* short-circuited SrRuO₃/PbTiO₃/SrRuO₃ (001) capacitor with a tetragonal P4mm film and SrO-terminated electrodes, 17 cation planes thick, ending in TiO2, cubic perovskite SrRuO3 strained to fit the film, abrupt single-domain model, with Hf in place of all the outermost cations at its top interface, polarized toward the top interface, at the interface that the polarization points away from: r²SCAN+rVV10 (remark: not checked against measurements) areal density of contacts from the film's Ti to the electrode's O 6.6 per nm², shortest length of contacts from the film's Ti to the electrode's O 2.19 Å, mean length of contacts from the film's Ti to the electrode's O 2.19 Å, areal density of contacts from the film's O to the electrode's Sr 26.6 per nm², shortest length of contacts from the film's O to the electrode's Sr 2.59 Å, mean length of contacts from the film's O to the electrode's Sr 2.59 Å